Formula	Symmetry	Case	Functional	Remark	Overall reaction energy per atom removed [eV]
NiCl2(s)	R-3m	etch reaction NiCl2(s) + 2 pyridine(g) → NiCl2(py)2(g) (py = pyridine)	ωB97M-V//r2SCAN+rVV10	only r2SCAN+rVV10 has a lab check's verdict; a structure isn't fully relaxed; another spin state is close in energy	-0.04